First-principles data

O monovacancy close to the am-Al2O3/beta-Ga2O3(-201) heterointerface, 3.1 Å into the amorphous Al2O3 from interface 1, total charge +2, reaction: H in the O vacancy + H on a nearby anion → the vacancy + H2 by DFT-r2SCAN (remark: one path at one site in one model; only H's modes are counted, with one too many at the saddle; not checked against measurements) → zero-point energy correction to the forward activation energy, with hydrogen -0.086 eV, change in forward barrier height due to zero-point energy, deuterated -0.061 eV, zero-point shift of the backward barrier, protium -0.023 eV, ΔZPE‡_rev (D) -0.016 eV, zero-point vibrational energy (ZPVE) correction to the energy of reaction, with H -0.063 eV, zero-point energy correction to the reaction energy, with deuterium -0.044 eV